DFT results

scheelite SrWO4 (space group I41/a) by G₀W₀@r²SCAN (with r²SCAN's spin-orbit coupling added) -> calculated least direct gap by G0W0 with spin-orbit coupling 7.01 eV, calculated excess of the least direct gap over the band gap by G0W0 with spin-orbit coupling 0.00 eV